First-principles data

r2SCAN+rVV10 run on GeIrS (P21/c, no. 14) finished: shear modulus = 110 GPa, Young's modulus = 272 GPa
r²SCAN run on Cu3Ga (P63/mmc, no. 194) finished: shear modulus = 51 GPa, Young's modulus = 137 GPa
r²SCAN run on LiAg2Ge (Fm-3m, no. 225) finished: shear modulus = 25 GPa, Young's modulus = 67 GPa
r²SCAN run on Ta2Mo4C3N3 (Cm, no. 8) finished: shear modulus = 263 GPa, Young's modulus = 636 GPa
r2SCAN+rVV10 run on Rh3AgIn4 (Im-3m, no. 229) finished: shear modulus = 29.3 GPa, Young's modulus = 82.6 GPa
r²SCAN run on IrSiP (Pmn21, no. 31) finished: shear modulus = 139 GPa, Young's modulus = 339 GPa
r2SCAN+U run on Ba2LaFeO6 (Fm-3m, no. 225) finished: shear modulus = 59 GPa, Young's modulus = 155 GPa
GGA-PBEsol run on Mo2SiAs (P-6m2) finished: shear modulus = 120 GPa, Young's modulus = 301 GPa